DFT results

We ran r2SCAN on Al-for-Cu substitution at the (112)[1-10] symmetric tilt grain boundary in the θ phase CuAl2 (one antisite atom per 0.83 nm²) (remark: not checked against measurements) and found that its segregation energy from a substitutional site in bulk CuAl2 (negative if bound) (most stable site) is -0.21 eV.